[vdW-DF2] monoclinic Ta3WAs4 (space group Cc) (remark: doubtful: it includes the strain energy of another functional's geometry): energy relative to the composition-weighted average of WAs and TaAs in their Pnma forms = -13.79 meV/atom